Relaxed structures from a DFT study of Cd on Zn's site at the threading mixed (a+c) dislocation in ZnO (P63mc)

They can include metastable forms and reference structures, such as a clean host or a free molecule. Learned potentials proposed many of the starting structures, and made any amorphous part.

The defect in the dipole's cell (CdO336Zn335, charge -2), relaxed in r2SCAN:
672
Lattice="19.4025 -19.5811 2.2742 19.1206 19.5811 -3.3933 0 0 10.4225" pbc="T T T"
O 21.894 9.3 -1.961
O 17.096 12.11 -2.019
O 23.552 12.128 -1.986
O 15.598 15 -1.968
O 20.343 12.107 -1.931
Zn 28.36 7.49 -1.754
O 18.89 14.919 -1.828
O 22.131 14.928 -1.818
Zn 13.814 10.292 -1.669
Zn 26.728 10.25 -1.604
O 17.658 17.724 -1.615
O 20.872 17.715 -1.608
Zn 15.457 13.079 -1.474
Zn 26.886 4.736 -1.369
Zn 25.15 7.485 -1.421
Zn 17.016 10.214 -1.433
Zn 23.509 10.261 -1.385
Zn 25.18 13.057 -1.398
Zn 18.686 7.418 -1.315
Zn 21.944 7.455 -1.28
Zn 20.272 10.229 -1.331
Zn 18.707 13.019 -1.306
Zn 21.954 13.041 -1.283
Zn 17.245 15.824 -1.19
Zn 20.506 4.663 -1.107
Zn 23.73 4.68 -1.145
Zn 20.51 15.824 -1.13
Zn 35.779 0.893 -0.971
Zn 28.86 2.106 -0.975
Zn 32.609 1.256 -0.894
Zn 25.731 1.914 -0.911
Zn 19.271 18.618 -0.895
Zn 19.346 1.9 -0.825
Zn 22.543 1.898 -0.833
Zn 30.656 -0.504 -0.691
O 32.902 4.742 -0.651
Zn 21.322 -0.895 -0.489
Zn 24.521 -0.894 -0.516
Zn 27.693 -0.843 -0.541
O 8.455 1.94 -0.518
O 11.652 1.884 -0.538
Zn 34.609 3.754 -0.418
O 7.224 4.708 -0.289
Zn 26.579 -3.665 -0.166
Zn 13.01 0.559 -0.224
O 31.695 -4.399 -0.137
O 10.551 4.626 -0.133
O 9.031 7.481 -0.088
Zn 29.873 -3.543 0.022
Zn 3.66 0.913 0.031
Zn 6.854 0.928 0.011
Zn 10.03 0.875 -0.004
O 29.872 4.758 0.032
O 10.695 10.325 0.05
Zn 28.385 -6.424 0.151
Zn 17.029 -3.749 0.153
Zn 5.594 3.734 0.245
O 12.306 7.39 0.161
O 28.27 7.527 0.211
Zn 8.838 3.715 0.303
O 13.954 4.405 0.344
O 13.867 10.311 0.327
Zn 31.553 3.898 0.4
Zn 7.37 6.544 0.433
O 26.663 10.291 0.364
Zn 31.618 -6.32 0.461
Zn 12.126 3.575 0.507
O 15.469 7.364 0.477
O 25.112 7.488 0.547
O 15.506 13.114 0.516
O 26.84 4.711 0.598
Zn 10.598 6.472 0.597
Zn 29.944 6.615 0.629
O 17.054 10.233 0.555
O 20.277 10.244 0.648
O 23.479 10.284 0.588
O 25.123 13.111 0.575
Zn 15.578 -6.578 0.697
O 12.352 -4.73 0.652
O 33.836 -1.728 0.671
O 18.714 7.405 0.671
O 21.943 7.446 0.696
O 18.72 13.056 0.677
O 21.931 13.081 0.694
O 10.746 -7.496 0.813
O 17.242 4.547 0.771
O 23.734 4.646 0.83
Zn 12.232 9.284 0.787
Zn 28.334 9.378 0.826
O 17.268 15.885 0.8
Zn 33.328 -3.648 0.867
O 20.524 4.62 0.878
Zn 13.824 6.327 0.929
O 20.494 15.881 0.854
Zn 14.008 -9.359 0.955
O 35.787 0.994 1.011
O 28.936 1.971 1.002
Zn 13.796 12.203 0.954
Zn 14.051 -3.908 1.054
O 32.605 1.336 1.076
O 22.572 1.843 1.149
O 25.767 1.852 1.069
Zn 26.768 6.599 1.086
Zn 15.395 9.267 1.064
Zn 25.118 9.353 1.135
O 19.245 18.687 1.084
O 7.59 -7.47 1.195
Zn 12.427 -6.593 1.233
O 9.296 -4.696 1.219
O 16.16 1.71 1.177
O 19.369 1.825 1.161
Zn 28.475 3.851 1.173
Zn 17.069 6.47 1.248
Zn 18.65 9.296 1.246
Zn 17.063 12.104 1.201
Zn 15.563 14.948 1.241
O 30.617 -0.555 1.26
Zn 23.572 6.538 1.324
Zn 21.902 9.325 1.274
Zn 20.329 12.103 1.299
Zn 23.56 12.13 1.252
Zn 10.821 -9.349 1.413
O 27.705 -0.938 1.428
Zn 35.497 -0.929 1.406
Zn 15.575 3.62 1.351
Zn 20.337 6.522 1.372
Zn 18.87 14.887 1.395
Zn 22.115 14.905 1.415
O 6.196 -4.639 1.475
O 11.321 -1.958 1.518
O 14.913 -1.401 1.549
O 21.341 -0.968 1.495
O 24.549 -0.961 1.464
Zn 25.357 3.738 1.476
O 34.539 3.882 1.533
O 18.118 -1.03 1.557
Zn 32.508 -0.653 1.597
Zn 18.89 3.722 1.55
Zn 22.149 3.733 1.577
Zn 17.645 17.661 1.613
Zn 20.851 17.674 1.622
Zn 9.252 -6.581 1.713
O 8.161 -1.831 1.659
O 12.965 0.577 1.732
Zn 10.947 -3.847 1.772
O 23.355 -3.755 1.785
O 26.621 -3.749 1.825
O 4.961 -1.837 1.752
Zn 27.417 0.984 1.773
Zn 30.698 1.493 1.817
Zn 34.269 1.96 1.83
O 20.135 -3.765 1.866
Zn 17.817 0.899 1.923
Zn 20.986 0.94 1.895
Zn 24.195 0.946 1.857
O 20.146 -14.888 2.046
O 23.363 -14.88 1.962
O 21.905 -6.549 2.04
O 25.149 -6.536 2.008
O 29.958 -3.648 2.027
O 10.047 0.946 1.968
O 3.682 0.957 2.011
O 6.881 0.978 1.99
O 21.905 -12.114 2.122
O 25.151 -12.093 2.085
O 23.572 -9.325 2.106
O 26.835 -9.296 2.142
O 28.422 -6.471 2.139
O 16.966 -3.891 2.115
Zn 7.82 -3.719 2.094
Zn 14.85 0.621 2.099
O 20.343 -9.344 2.221
O 18.693 -6.598 2.238
Zn 4.622 -3.724 2.232
Zn 22.962 -1.855 2.21
Zn 26.162 -1.845 2.213
Zn 29.378 -1.73 2.17
O 5.616 3.779 2.229
Zn 19.864 -18.699 2.349
O 16.988 -14.83 2.257
O 18.695 -12.094 2.302
Zn 19.764 -1.863 2.274
Zn 13.039 -1.454 2.339
Zn 9.82 -0.976 2.346
O 31.373 3.67 2.273
O 8.878 3.778 2.292
Zn 16.582 -1.979 2.373
Zn 6.582 -0.924 2.43
O 7.389 6.58 2.416
O 17.113 -9.338 2.501
O 31.678 -6.322 2.464
Zn 21.77 -4.646 2.531
Zn 24.99 -4.629 2.499
Zn 3.359 -0.939 2.477
O 12.206 3.67 2.511
Zn 21.777 -15.878 2.552
O 15.48 -12.09 2.645
Zn 28.287 -4.544 2.617
Zn 33.045 4.637 2.574
O 10.637 6.505 2.585
O 29.855 6.53 2.597
Zn 18.593 -15.9 2.68
Zn 23.543 -13.054 2.684
Zn 25.207 -10.23 2.736
Zn 23.542 -7.441 2.682
Zn 26.784 -7.4 2.715
O 15.489 -6.554 2.662
Zn 18.633 -4.697 2.715
Zn 11.731 1.74 2.68
Zn 2.086 1.854 2.738
Zn 5.288 1.883 2.706
Zn 8.493 1.874 2.713
Zn 20.33 -13.075 2.788
Zn 21.987 -10.264 2.783
Zn 28.444 -10.222 2.832
Zn 20.354 -7.472 2.805
O 12.273 9.285 2.783
O 28.261 9.32 2.792
O 13.918 -9.315 2.92
Zn 30.033 -7.35 2.911
O 13.849 -3.674 2.913
O 33.408 -3.575 2.874
Zn 7.243 4.679 2.936
O 13.877 6.323 2.932
Zn 17.156 -13.043 3.045
Zn 18.784 -10.257 2.979
Zn 31.589 -4.399 3.045
O 13.852 12.196 2.955
O 12.311 -12.06 3.118
Zn 17.166 -7.474 3.103
O 28.339 3.721 3.137
Zn 10.537 4.584 3.079
O 26.69 6.526 3.055
Zn 9.01 7.477 3.131
O 15.438 9.247 3.06
O 25.077 9.319 3.104
O 12.333 -6.512 3.202
Zn 15.505 -4.666 3.208
O 17.105 6.429 3.238
O 18.671 9.277 3.23
O 21.894 9.3 3.25
O 17.098 12.106 3.192
O 23.552 12.127 3.225
O 15.602 14.987 3.243
Zn 15.592 -10.256 3.329
Zn 30.038 4.693 3.268
O 23.532 6.482 3.299
Zn 10.655 10.332 3.265
O 20.344 12.105 3.28
O 10.734 -9.287 3.381
O 35.474 -0.855 3.382
O 15.64 3.538 3.357
O 25.275 3.649 3.45
O 20.335 6.477 3.352
Zn 12.243 7.379 3.369
Zn 28.357 7.48 3.447
O 18.893 14.915 3.383
O 22.132 14.926 3.393
Zn 13.984 -13.017 3.484
O 18.897 3.653 3.54
Zn 13.84 4.404 3.525
Zn 13.813 10.29 3.542
Zn 14.005 -7.473 3.568
O 32.441 -0.616 3.553
O 22.112 3.66 3.558
Zn 26.729 10.247 3.606
O 17.674 17.715 3.597
O 20.879 17.711 3.604
O 9.165 -6.509 3.681
O 10.805 -3.713 3.736
Zn 15.407 7.355 3.69
Zn 15.457 13.07 3.74
Zn 12.409 -10.226 3.782
O 24.12 0.858 3.837
O 27.318 0.88 3.751
O 30.62 1.342 3.809
O 34.255 2.091 3.796
Zn 25.147 7.487 3.79
Zn 17.016 10.211 3.779
Zn 23.509 10.261 3.826
Zn 25.181 13.056 3.812
Zn 12.515 -4.679 3.901
Zn 33.841 -1.874 3.888
O 17.774 0.824 3.899
O 20.936 0.859 3.874
Zn 26.861 4.747 3.854
Zn 18.685 7.417 3.896
Zn 21.942 7.455 3.931
Zn 20.272 10.228 3.88
Zn 18.708 13.016 3.906
Zn 21.954 13.04 3.929
Zn 17.201 4.601 3.98
Zn 17.245 15.819 4.02
Zn 10.842 -7.455 4.059
O 7.733 -3.64 4.066
O 14.771 0.567 4.058
Zn 28.848 2.076 4.122
Zn 20.503 4.663 4.104
Zn 23.723 4.678 4.065
Zn 20.51 15.822 4.081
O 4.572 -3.662 4.209
O 22.912 -1.927 4.189
O 26.119 -1.921 4.191
O 29.291 -1.878 4.155
Zn 35.77 0.899 4.243
O 19.877 -18.641 4.329
O 16.584 -2.107 4.349
O 19.712 -1.939 4.252
O 12.954 -1.324 4.301
O 9.73 -0.886 4.332
Zn 32.581 1.254 4.261
Zn 25.73 1.907 4.302
Zn 19.28 18.617 4.317
Zn 7.631 -7.46 4.441
O 6.513 -0.85 4.411
Zn 30.672 -0.571 4.447
Zn 16.145 1.851 4.387
Zn 19.345 1.9 4.385
Zn 22.539 1.898 4.375
O 21.784 -15.831 4.531
Zn 9.328 -4.725 4.467
O 21.709 -4.693 4.506
O 24.959 -4.67 4.481
O 3.313 -0.874 4.457
O 32.934 4.796 4.532
O 28.292 -4.594 4.616
O 18.579 -15.832 4.655
O 23.543 -13.019 4.662
O 25.208 -10.214 4.717
O 23.516 -7.451 4.659
O 26.793 -7.41 4.702
O 18.536 -4.759 4.681
Zn 6.192 -4.66 4.715
Zn 21.322 -0.894 4.722
Zn 24.519 -0.891 4.693
Zn 27.692 -0.837 4.691
O 2.041 1.912 4.715
O 5.245 1.939 4.684
O 8.456 1.94 4.693
O 11.652 1.884 4.673
O 20.31 -13.036 4.762
O 21.96 -10.248 4.756
O 28.471 -10.208 4.822
O 20.292 -7.486 4.774
Zn 11.245 -2.079 4.76
Zn 14.886 -1.309 4.781
Zn 18.104 -0.916 4.78
Zn 34.602 3.754 4.781
O 18.731 -10.247 4.947
O 30.084 -7.355 4.912
Zn 8.126 -1.881 4.89
O 7.225 4.708 4.922
O 17.107 -12.999 5.009
Zn 23.336 -3.687 5.011
Zn 26.582 -3.672 5.039
Zn 4.934 -1.874 4.983
Zn 13.011 0.558 4.988
Zn 18.303 -17.737 5.099
O 17.073 -7.509 5.069
O 31.692 -4.399 5.075
Zn 20.138 -3.682 5.098
O 10.551 4.626 5.079
O 9.031 7.48 5.123
Zn 23.404 -14.912 5.196
Zn 25.137 -6.484 5.24
O 15.345 -4.773 5.163
Zn 29.87 -3.538 5.242
Zn 3.66 0.912 5.241
Zn 6.854 0.928 5.222
Zn 10.031 0.874 5.207
O 29.841 4.795 5.237
Zn 20.211 -14.929 5.285
Zn 25.162 -12.094 5.316
O 15.512 -10.27 5.294
Zn 23.585 -9.297 5.341
Zn 21.916 -6.493 5.276
O 10.695 10.323 5.262
O 13.893 -13.044 5.448
Zn 21.945 -12.117 5.361
Zn 26.821 -9.273 5.368
Zn 28.385 -6.428 5.362
Zn 17.03 -3.749 5.364
O 12.306 7.389 5.372
O 28.251 7.545 5.414
Zn 17.088 -14.891 5.512
Zn 18.768 -12.11 5.547
Zn 20.385 -9.318 5.463
O 13.897 -7.522 5.533
Zn 18.735 -6.539 5.481
Zn 5.594 3.733 5.456
Zn 8.838 3.714 5.514
O 13.867 10.311 5.538
Zn 31.574 4.099 5.623
O 13.953 4.405 5.555
Zn 7.37 6.543 5.644
O 26.657 10.299 5.574
O 12.32 -10.271 5.748
Zn 17.186 -9.345 5.743
Zn 31.617 -6.322 5.67
Zn 12.126 3.574 5.718
O 15.468 7.365 5.688
O 15.503 13.118 5.73
O 26.803 4.738 5.818
Zn 10.598 6.471 5.808
Zn 29.926 6.653 5.839
O 25.1 7.499 5.758
O 17.052 10.235 5.767
O 23.474 10.289 5.799
O 25.12 13.115 5.786
Zn 15.579 -12.135 5.881
Zn 15.579 -6.581 5.908
O 12.35 -4.733 5.862
O 33.878 -1.765 5.881
O 18.711 7.407 5.882
O 21.937 7.449 5.907
O 20.274 10.246 5.859
O 18.719 13.057 5.889
O 21.929 13.084 5.906
O 10.746 -7.497 6.024
O 17.239 4.548 5.982
O 23.716 4.65 6.039
Zn 12.232 9.284 5.999
Zn 28.329 9.392 6.037
O 17.265 15.886 6.01
Zn 33.33 -3.663 6.079
O 28.764 2.002 6.073
O 20.516 4.622 6.089
Zn 13.823 6.327 6.14
O 20.491 15.883 6.065
Zn 14.007 -9.362 6.165
O 35.831 0.983 6.222
O 32.742 1.24 6.212
Zn 13.796 12.202 6.166
Zn 14.05 -3.913 6.263
O 25.723 1.854 6.284
Zn 26.757 6.622 6.306
Zn 15.395 9.268 6.276
Zn 25.113 9.362 6.347
O 19.238 18.688 6.297
Zn 12.419 -12.119 6.367
O 7.59 -7.472 6.406
Zn 12.426 -6.595 6.444
O 9.296 -4.697 6.43
O 30.665 -0.697 6.391
O 16.157 1.711 6.388
O 19.361 1.826 6.371
O 22.554 1.844 6.358
Zn 28.442 3.876 6.362
Zn 17.061 12.106 6.412
Zn 17.067 6.47 6.46
Zn 23.565 6.541 6.535
Zn 18.648 9.298 6.457
Zn 21.899 9.327 6.485
Zn 20.328 12.104 6.511
Zn 23.557 12.134 6.464
Zn 15.557 14.956 6.451
Zn 10.819 -9.351 6.623
Zn 35.515 -0.933 6.616
Zn 15.573 3.62 6.562
Zn 20.333 6.523 6.584
Zn 18.867 14.888 6.606
Zn 22.113 14.908 6.626
O 6.197 -4.64 6.686
O 11.322 -1.959 6.73
O 21.341 -0.968 6.707
O 24.545 -0.962 6.675
O 27.717 -0.921 6.667
Zn 25.334 3.741 6.686
O 34.548 3.876 6.739
O 14.914 -1.397 6.76
O 18.118 -1.029 6.768
Zn 32.543 -0.688 6.798
Zn 18.884 3.722 6.762
Zn 22.138 3.733 6.79
Zn 17.636 17.661 6.822
Zn 20.847 17.676 6.832
Zn 9.251 -6.582 6.924
O 8.162 -1.831 6.87
O 12.963 0.577 6.944
Zn 10.947 -3.848 6.984
O 23.354 -3.757 6.995
O 26.62 -3.751 7.032
O 4.964 -1.839 6.963
Zn 27.369 1 7.001
Cd 30.681 1.548 6.99
Zn 34.313 1.95 7.041
O 18.252 -17.667 7.073
O 20.136 -3.765 7.077
Zn 17.812 0.899 7.135
Zn 20.974 0.938 7.107
Zn 24.165 0.94 7.07
O 23.364 -14.881 7.173
O 25.148 -6.537 7.22
O 29.948 -3.67 7.25
O 10.048 0.946 7.179
O 3.69 0.955 7.221
O 6.884 0.977 7.201
O 20.147 -14.889 7.257
O 21.906 -12.114 7.333
O 25.151 -12.095 7.296
O 23.572 -9.325 7.317
O 21.906 -6.549 7.251
O 16.967 -3.889 7.326
Zn 7.82 -3.72 7.305
Zn 14.848 0.622 7.311
O 20.345 -9.343 7.433
O 26.834 -9.3 7.353
O 18.696 -6.595 7.448
O 28.419 -6.48 7.35
Zn 4.623 -3.725 7.443
Zn 22.96 -1.858 7.422
Zn 26.162 -1.849 7.41
Zn 29.395 -1.744 7.395
O 5.619 3.78 7.44
O 16.992 -14.83 7.476
O 18.7 -12.092 7.514
Zn 19.763 -1.863 7.485
Zn 13.04 -1.457 7.55
O 8.88 3.778 7.504
O 31.402 3.751 7.463
Zn 19.862 -18.698 7.557
Zn 16.582 -1.978 7.584
Zn 9.822 -0.976 7.557
Zn 6.584 -0.924 7.641
O 7.39 6.581 7.627
O 17.121 -9.329 7.71
O 31.679 -6.326 7.674
Zn 21.769 -4.647 7.742
Zn 24.989 -4.63 7.71
Zn 3.363 -0.94 7.689
O 12.207 3.67 7.722
Zn 21.777 -15.879 7.762
O 15.5 -12.068 7.848
Zn 28.275 -4.557 7.827
Zn 33.1 4.647 7.821
O 10.638 6.505 7.796
O 29.853 6.546 7.804
Zn 18.594 -15.903 7.89
Zn 23.543 -13.056 7.895
Zn 25.206 -10.232 7.948
Zn 23.541 -7.442 7.893
Zn 26.781 -7.406 7.927
O 15.49 -6.551 7.873
Zn 18.633 -4.695 7.926
Zn 11.731 1.74 7.891
Zn 2.098 1.855 7.95
Zn 5.292 1.884 7.917
Zn 8.495 1.874 7.925
Zn 20.332 -13.077 7.999
Zn 21.988 -10.265 7.994
Zn 28.444 -10.223 8.044
Zn 20.354 -7.471 8.017
O 12.273 9.286 7.995
O 28.261 9.325 8.004
O 13.921 -9.31 8.131
Zn 30.033 -7.352 8.122
O 13.848 -3.671 8.122
O 33.398 -3.566 8.09
Zn 7.245 4.68 8.147
O 13.878 6.324 8.144
Zn 18.787 -10.255 8.19
O 13.852 12.198 8.167
Zn 17.161 -13.041 8.254
O 12.314 -12.051 8.334
Zn 17.169 -7.467 8.315
Zn 31.585 -4.404 8.256
O 28.37 3.699 8.342
Zn 10.538 4.584 8.29
O 26.699 6.525 8.275
Zn 9.011 7.478 8.342
O 15.438 9.248 8.272
O 25.078 9.318 8.317
O 12.333 -6.509 8.413
Zn 15.505 -4.661 8.419
O 17.106 6.429 8.45
O 18.671 9.278 8.442
Zn 15.601 -10.239 8.541
Zn 30.042 4.719 8.489
O 23.534 6.483 8.511
Zn 10.655 10.334 8.476
O 10.733 -9.282 8.591
O 35.459 -0.858 8.596
O 15.642 3.539 8.569
O 20.336 6.478 8.564
Zn 12.243 7.38 8.581
Zn 14.009 -12.97 8.697
O 25.286 3.655 8.662
Zn 13.841 4.404 8.737
Zn 14.006 -7.468 8.779
O 32.407 -0.584 8.77
O 18.9 3.654 8.752
O 22.118 3.661 8.772
O 9.164 -6.506 8.892
O 10.805 -3.711 8.948
Zn 15.408 7.356 8.901
Zn 12.41 -10.213 8.993
O 27.358 0.914 8.993
O 34.26 2.087 9.015
Zn 12.516 -4.676 9.113
Zn 33.809 -1.855 9.096
O 17.776 0.825 9.111
O 20.94 0.861 9.087
O 24.129 0.86 9.052
O 30.654 1.431 9.195
Zn 17.203 4.602 9.192
Zn 10.842 -7.45 9.271
O 7.732 -3.639 9.277
O 14.771 0.568 9.271
O 4.57 -3.66 9.42
O 22.914 -1.926 9.401
O 26.121 -1.919 9.39
O 29.328 -1.852 9.383
O 19.895 -18.645 9.538
O 19.713 -1.939 9.463
O 12.954 -1.324 9.512
O 9.73 -0.885 9.543
O 16.584 -2.107 9.561
O 6.512 -0.849 9.622
Zn 16.146 1.851 9.599
O 21.79 -15.83 9.742
Zn 7.629 -7.454 9.652
Zn 9.328 -4.722 9.678
O 21.709 -4.693 9.717
O 24.96 -4.667 9.693
O 3.31 -0.873 9.669
O 28.289 -4.587 9.827
O 18.591 -15.832 9.866
O 23.544 -13.018 9.873
O 25.209 -10.213 9.928
O 23.516 -7.45 9.87
O 26.794 -7.407 9.915
O 18.535 -4.759 9.893
Zn 6.191 -4.657 9.927
O 2.04 1.913 9.927
O 5.245 1.939 9.896
O 20.311 -13.035 9.973
O 21.961 -10.246 9.968
O 28.471 -10.207 10.033
O 20.291 -7.486 9.985
Zn 11.244 -2.077 9.971
Zn 14.887 -1.308 9.992
Zn 18.104 -0.916 9.992
O 30.084 -7.352 10.124
Zn 8.125 -1.88 10.101
O 17.108 -12.998 10.219
O 18.731 -10.246 10.159
Zn 23.335 -3.687 10.223
Zn 4.932 -1.873 10.194
Zn 18.33 -17.737 10.313
O 17.072 -7.508 10.281
Zn 20.138 -3.682 10.31
Zn 23.408 -14.911 10.407
O 15.343 -4.771 10.374
Zn 20.219 -14.927 10.497
Zn 25.164 -12.093 10.527
O 15.513 -10.269 10.507
Zn 21.916 -6.493 10.487
Zn 25.137 -6.482 10.451
Zn 21.947 -12.116 10.572
Zn 23.585 -9.295 10.552
Zn 26.822 -9.271 10.58
Zn 17.098 -14.892 10.715
O 13.903 -13.043 10.66
Zn 20.385 -9.318 10.675
O 13.897 -7.52 10.743
Zn 18.735 -6.539 10.694
Zn 18.77 -12.11 10.758
O 12.321 -10.268 10.958
Zn 17.187 -9.343 10.957
Zn 15.588 -12.129 11.102
Zn 12.425 -12.115 11.575
O 18.254 -17.666 12.288
